{"compound": "Cd₂SiO₄", "space_group": "Pnma", "method": "HSE06 with spin-orbit coupling where it matters, over all directions", "electron effective mass [electron masses]": 0.38}
{"compound": "monoclinic ZrMo₂O₈", "space_group": "C2/c", "method": "r2SCAN+rVV10", "electron effective mass [electron masses]": 2.09}
{"compound": "thallium lead tungsten oxide (Tl₂PbW₂O₈)", "space_group": "R3̄m", "method": "r2SCAN+rVV10", "electron effective mass [electron masses]": 1.14}